DFT results

Hf2NiAg3 (P4mm)
functional: r²SCAN
magnetic moment: 0.00 μB per atom

LiNpSb2O8 (Cmmm, orthorhombic)
functional: r2SCAN+U
magnetic moment: 0.00 μB per atom

NaBeCrSe3 (Cmcm, orthorhombic)
functional: r²SCAN
magnetic moment: 0.00 μB per atom

Cu2InF8 (I422, tetragonal)
functional: r²SCAN
magnetic moment: 0.09 μB per atom

Fe2VSe4 (C2/m, monoclinic)
functional: r²SCAN
magnetic moment: 0.00 μB per atom

SrY2Mg (P4mm, tetragonal)
functional: r²SCAN
magnetic moment: 0.00 μB per atom

Na6BiF12 (P-1, triclinic)
functional: r²SCAN
magnetic moment: 0.05 μB per atom

NaNi2NpO6 (R3, rhombohedral)
functional: r2SCAN+U
magnetic moment: 0.00 μB per atom

Mg2Co3 (C2/m, monoclinic)
functional: r²SCAN
magnetic moment: 0.97 μB per atom

RbBaUO4 (I4mm, tetragonal)
functional: r2SCAN+U
magnetic moment: 0.00 μB per atom

NbMnCoGa (I-4m2, tetragonal)
functional: r²SCAN
magnetic moment: 0.00 μB per atom

ScZrSi (P-62m, hexagonal)
functional: r²SCAN
magnetic moment: 0.00 μB per atom